Cd2InVAs4 [I-4] (+1.5% biaxial strain in the (001) plane, other dimensions held) was studied in HSE06 (remark: doubtful: the k-points may have missed a band edge, or a crossing of bands), where its calculated band gap equals 0.6 eV.

Pt5Cu3 [P4/mmm] was studied in HSEsol, where its calculated band gap equals 0.0 eV.

Co4 Ga3 Ge1 [P4/mmm, #123] (P = 10 GPa) was studied in HSE06, where its calculated band gap equals 0.0 eV.

Within B1WC, ordered Sn0.5Ge0.5S0.5Se1.5 [P2_1/m, #11] (biaxial ε_∥ = +3%, (100) plane) is found to have a calculated band gap of 1.0 eV.